r²SCAN predicts that Ti2Mo3Al5 intermetallic in C2/m, No. 12 has an average volume per atom of 15 Å3/atom.
HSE06 predicts that W5O2N6 in P63mc, No. 186 has an average volume per atom of 11 Å3/atom.